First-principles data

the elementary step N2H4* → NH2NH* + H* on PF3-covered Rh(111) with 3.0 preadsorbed PF3 per nm² (1.01 nm² cell) was studied in rev-vdW-DF2 (remark: this method missed its lab check on clean surfaces' barriers; any barrier to entering the layer is left out), where its energy of the transition state relative to the gas-phase reactant equals -0.85 eV.